Computed values

Within GGA-PBEsol, SrMnHgGa₂ [P4/mmm] is found to have a net magnetization of 0.14 μ_B/atom.
Within HISS, Ti₃V₂N₄ [C2/m] (under 12 GPa) is found to have a DOS near EF (about ±0.2 eV) of 0.139 states/eV per atom.
Within GGA-PBEsol, MoPt₃Si₅ [P3m1] is found to have a DOS near EF (about ±0.2 eV) of 0.509 states/eV per atom, a polycrystalline shear modulus in the Voigt-Reuss-Hill approximation of 31.33 GPa, a Young's modulus E in the Hill approximation of 88.68 GPa, an elastic tensor component C11 of 209.8 GPa, an elastic tensor component C12 of 152.5 GPa and an elastic tensor component C13 of 150.9 GPa.
MgCd₂Zn₄Te₇ [R3m] was studied in r²SCAN, where its V/N equals 31.1 Å^3/atom.